Simulation summary

Within PBE, rhombohedral Bi1 O6 Pb2 Ta1 (space group R-3) (under uniaxial strain of -1% in the [11-20] direction) is found to have a mean electron effective mass of 0.64 m_e.
YSc7N8 (space group P2/m) was studied in r2SCAN (remark: doubtful: the gap is so narrow that the bands may be inverted), where its mean electron effective mass equals 0.22 m_e.
Within PBE+rVV10L, tetragonal Lu1 Na1 S1 Se1 (space group I41md) (under uniaxial strain of +1.5% in the [110] direction) is found to have a mean electron effective mass of 0.37 m_e.
Within PBE, orthorhombic Hf1 S4 Sn1 (space group Imma) is found to have a mean electron effective mass of 0.18 m_e.